At the r²SCAN + T-matrix and Boltzmann transport level, Fe on Si's site in 4H-SiC [P63mc] (4H polytype, hexagonal (h) Si site, neutral, 1e20 defects/cm³, averaged over directions) (remark: this method missed its lab check) shows a κ_L at 200 K of 460 W m⁻¹ K⁻¹, a κ_L at 400 K of 174 W m⁻¹ K⁻¹ and a κ_L at 600 K of 112 W m⁻¹ K⁻¹. According to HSE06 (partly with r²SCAN force constants) + T-matrix and Boltzmann transport, the point defect Li_i in indium gallium zinc oxide (ZnInGaO4) [#160] (orientationally averaged, ordered configuration, 1×10²⁰ cm⁻³ defects in the +1 charge state, without scattering by free carriers) (remark: the same calculation in r2SCAN missed its lab check on dopants that give free carriers; the defect's scattering is probably a little low; the real, disordered material conducts heat much less well) has a κ_L at 200 K of 37.0 W m⁻¹ K⁻¹, a κ_L at 400 K of 16.1 W m⁻¹ K⁻¹ and a κ_L at 600 K of 10.3 W m⁻¹ K⁻¹.